Task: estimate the DD-PBE0 on HSE06 geometries result for V_Si in β-trisilicon tetranitride (charge 0, spin 1, about Cs symmetry, nucleus: N with 3 Si at 1.77 Å, 3.14 Å from the atom with the most spin).
Answer: ¹⁴N isotropic hyperfine coupling constant 1.52 MHz, ¹⁴N dipolar HFCC A_dip (A∥ = A_iso + 2A_dip) 0.88 MHz, quadrupolar coupling constant CQ for nitrogen-14 -2.54 MHz and Voronoi spin population of the atom 0.032 electrons

Q: What does RPBE on r2SCAN geometries give for Ni migration by the vacancy mechanism in ZrB2 (space group P6/mmm) (on Zr's site, paired with a vacancy of Zr, rich limits set by the pure elements or spontaneous vacancies, ignoring other compounds) (remark: the same calculation in r2SCAN missed its lab check; may not be converged with the cell's size; an upper bound; a lower path may be missing; diffusion in real samples may be far faster)?
A: The diffusion activation energy at the equilibrium vacancy concentration under Zr-rich conditions is 9.09 eV and the diffusion activation energy at the equilibrium vacancy concentration under B-rich conditions is 6.10 eV.

Task: estimate the B2GP-PLYP-D3(BJ)//ωB97X-D3(BJ) result for dissociative electron ionisation of an isolated CF3CF2CH3 molecule giving neutral CF3CF2CH2, H⁺ and 2 outgoing electrons (parent molecule: 1,1,1,2,2-pentafluoropropane) (remark: this method's mean absolute error is over its lab check's limit).
Answer: thermochemical threshold at 0 K 17.96 eV

Task: estimate the ωB97M-V/C-PCM//B3LYP-D4 result for the aqueous reaction between HF and GeF3-H that breaks the Ge–H bond (3 additional explicit water molecules, 1 M etchant, associative mechanism) (remark: this method missed its lab check; no saddle was found, so a constrained structure stands in for it).
Answer: G(TS1) − G(separated reactants) for Ge–O formation at 25 °C 35.1 kJ/mol

Q: What does PBEsol on rescaled r2SCAN geometries give for a free-standing 1.51 nm diameter [110] nanowire of Ag (space group Fm-3m) (30 atoms per repeat) (remark: this method missed its lab check on elements' work functions)?
A: The electron work function is 4.45 eV.

Q: What does r2SCAN-D4/SMD//B3LYP-D4 give for the aqueous wet-etch step in which water breaks the Si-F bond of the post-halogen-etch silicon model cluster Si(SiH3)3-F (pure water, 3 explicit water molecules added, via the associative pathway) (remark: this method missed its lab check)?
A: The ΔG of the reactant complex vs. separated reactants (25 °C) is 18.2 kJ/mol, the ΔG of the adduct intermediate with respect to the separate reactants at 25 °C is 64.2 kJ/mol, the ΔG(TS2, Si–F cleavage + 2 H transfers) vs. separated reactants at 25 °C is 66.7 kJ/mol and the relative free energy of the product complex (PC) at 25 °C, with the sum of the isolated reactants set to zero is 20.3 kJ/mol.

Task: estimate the LDA result for wurtzite AlN with Zr on 6.25% of the cation sites and compensating vacancies on 2.08% of the cation sites (stress-free, one quasi-random Al44Zr3N48 cell).
Answer: piezoelectrically stiffened longitudinal sound velocity along the c axis 9.98 km/s

Task: estimate the ωB97M-V/C-PCM//B3LYP-D4 result for Si–N bond cleavage by aqueous OH⁻ in the silicon nitride cluster model Si(NH2)2(OH)-NHSiH3 (3 additional explicit water molecules, 1 M etchant, associative mechanism) (remark: this method missed its lab check; the change with temperature is unreliable; ωB97M-V's Si-N barriers are far below those from measured etch rates).
Answer: common logarithm of the transition-state theory (TST) rate per bond per second in 1 molar etchant at 80 °C 2.0

Task: estimate the transition-state theory on ωB97M-V//r2SCAN+rVV10 result for (cyclopentadienyl)tris(dimethylamido)hafnium adsorbed on amorphous SiO2 with 4.1 OH/nm² (lateral cell area 1.45 nm², under 10 Pa of gas) (remark: not checked against measurements; one patch of a glass that a learned potential made; the slab has a lower form).
Answer: log10 of the equilibrium fractional coverage by the intact molecule at 250 °C, ignoring reactions -4.7

Q: What does r2SCAN+rVV10 give for a Si atom (in ClHSi; bonded to H and Cl, and to 2 O of the surface) of the adsorbed product of the step O-H* + O-SiHCl2* → (O)2SiHCl* + HCl (earlier: SiHCl3 binds at O-H and loses Cl as HCl) on amorphous InGaZnO4 with 6.9 OH per nm² (coverage 0.86 per nm²) (remark: one small patch, and a learned potential made the glass; the surface is metastable, as it has a lower form; the product may have lower forms)?
A: The silicon–hydrogen bond length is 1.47 Å, the silicon–chlorine bond length is 2.12 Å, the d(Si–O_surf) is 1.61 Å and the vertical distance above the highest heavy atom of the adsorbate-free surface is 0.4 Å.

Task: estimate the harmonic transition-state theory on RPBE//rev-vdW-DF2 result for the reaction CCCHCC* → CHCC* + C2* on Sc/Si-terminated ScSi(010) (axes c < a < b).
Answer: log10(kf/s⁻¹) at 200 °C -0.4, log10(kf/s⁻¹) at 300 °C 2.0 and log10(kf/s⁻¹) at 400 °C 3.7

Task: estimate the harmonic transition-state theory on r2SCAN+rVV10//rev-vdW-DF2 result for the reaction TiCpCl3* → TiCpCl2* + Cl* on Si-terminated C49-TiSi2(021) (axes a < c < b) (remark: the same calculation in rev-vdW-DF2 missed its lab check on barriers; DFT didn't follow the whole path).
Answer: log10(kf/s⁻¹) at 200 °C 10.2, log10(kf/s⁻¹) at 300 °C 10.6, log10(kf/s⁻¹) at 400 °C 10.8 and common logarithm of the reaction probability per molecule striking the surface from the gas at 300 °C -0.7

Task: estimate the ωB97M-V without VV10//ωB97X-D3(BJ) result for gaseous HfCl2Br2 (name: dibromodichlorohafnium) (remark: not checked against measurements).
Answer: static electronic polarizability (αxx + αyy + αzz)/3 16.2 Å3

Q: What does scalar-relativistic Hartree-Fock give for a pair of neutral Na and I atoms in vacuum (state: lowest found, energy reference: free atoms) (remark: not checked against measurements)?
A: The interatomic potential energy U(r) at r = 0.5 Å is 1129.6 eV, the interatomic potential energy U(r) at r = 0.6 Å is 662.5 eV, the interatomic potential energy U(r) at r = 0.7 Å is 415.8 eV, the interatomic potential energy U(r) at r = 0.8 Å is 260.7 eV, the interatomic potential energy U(r) at r = 0.9 Å is 162.3 eV and the interatomic potential energy U(r) at r = 1 Å is 103.0 eV.

Q: What does optB88-vdW//rev-vdW-DF2 give for CH2CNC adsorbed on Ru(10-15) (remark: the same calculation in rev-vdW-DF2 missed its lab check)?
A: The E_form (ref. CH4(g), NH3(g), H2(g)) is 3.31 eV.

Task: estimate the HSE06 on r2SCAN+rVV10 geometries result for an unsupported 8-cation-layer HfO2 (110) slab cleaved from the monoclinic P21/c phase (pristine surfaces, ε_biaxial = +3%) (remark: this method missed its lab check; the k-mesh can miss a band edge).
Answer: ionization energy (IE) from the bulk VBM to the mean vacuum level of the two faces 6.79 eV

Q: What does HSE06 give for oxygen vacancy (V_O) close to the interface between amorphous Al2O3 and amorphous InGaZn4O7 (distance to interface 2 = 6.7 Å, in a-InGaZn4O7, nearest neighbors 1 × Ga, 1 × In, 1 × Zn) (remark: one site in one model; the glass itself may hold the carrier; not converged with the cell's size; a lower structure may be missing; this method missed its lab check; includes rebonding)?
A: The configuration-coordinate difference ΔQ between the +2 and 0 charge states is 18.7 amu^½ Å.

Q: What does HISS give for an O vacancy near the interface of amorphous Al2O3 on bixbyite In2O3(001) (5.2 Å into the amorphous Al2O3 from interface 1, total charge 0, reaction: the O vacancy + H2 → 2 H on its cations) (remark: one path at one site in one model; not checked against measurements)?
A: The Ea,fwd is 0.78 eV, the activation energy of the reverse reaction is 2.44 eV and the reaction energy (negative = exothermic) is -1.66 eV.

Q: What does rev-vdW-DF2 give for Sc(CH3)Cp2 adsorbed on Al/Sc-terminated Al3Sc(111) (remark: some starts fell apart, so it may be short-lived)?
A: The net charge of the adsorbed species by Bader analysis is -0.70 e, the Δφ on adsorption at 2.03 nm² per adsorbate is -0.55 eV and the highest harmonic vibrational frequency of the adsorbate is 3139 1/cm.

Q: What does RPBE + defect scattering theory give for Cl_Ni in dinickel silicide (space group No. 62) (Ni (4c), 1NN: Si, 2.32 Å) (remark: not checked against measurements)?
A: The Tr(Δρ0)/(3c) (c → 0) is 35.0 μΩ cm per at.%.

Q: What does ωB97M-V/C-PCM//B3LYP-D4 give for the aqueous oxidation of the Ge-H bond of GeH(GeH3)F-H (a cluster model of germanium) by H2O2 (3 further explicit waters, etchant at 1 mol/L, an alternative to the lowest path found, one-step oxidation) (remark: this method missed its lab check; probably too high, as this functional overestimates saddles with a long O-O bond; ωB97M-V's barriers for Ge and SiGe are far above those from measured etch rates)?
A: The maximum Gibbs energy rise from the reactants or any minimum to a later transition state at 25 °C is 172.1 kJ/mol.

Q: What does ωB97M-V//PBE0-D3(BJ) give for the gas-phase reaction Ti(MeCp)(OMe)3 → Ti(MeCp)(OMe)2 + OMe (remark: not checked against measurements; unsure, as CCSD(T) disagrees)?
A: The reaction enthalpy for bond cleavage at 298 K is 333.6 kJ/mol, the Gibbs free energy of reaction at 298 K and 1 bar is 280 kJ/mol, the Gibbs free energy of reaction at 500 K and 1 bar is 241 kJ/mol and the Gibbs free energy of reaction at 700 K and 1 bar is 202 kJ/mol.

Task: estimate the PBEsol result for Pca2₁ HfO2 with 6.25% Be on cation sites, compensated by vacancies on 3.12% of O sites (stress-free, single Hf30Be2O62 special quasirandom structure, collective polarization reversal through the Pbcm intermediate with oxygen crossing the cation planes) (remark: not checked against measurements).
Answer: ferroelectric switching barrier 158.1 meV per formula unit, energy offset of the reversed-polarization state from the starting state, without dopant migration 30.8 meV per formula unit and spontaneous polarization Ps (half the switched charge along c) 71.0 μC/cm²

Task: estimate the HSE06 ΔSCF result for an Al atom (bonded to 1 F at 1.74 Å, 3 O at 1.76 to 2.09 Å and 1 Si at 2.40 Å; bonded to the added F; 2.2 Å into the amorphous Al2O3 from the interface) at an O vacancy with added F (charge -1; 1.1 Å into the amorphous Al2O3 from the interface) in a stack of amorphous Al2O3 film on amorphous SiO2 (remark: atoms' shifts narrowly missed their lab check; one small model of the interface; atoms move off their sites; the frozen core made Al's shifts 12% off in test molecules).
Answer: defect-induced shift in the Al 2p binding energy of the same atom -0.63 eV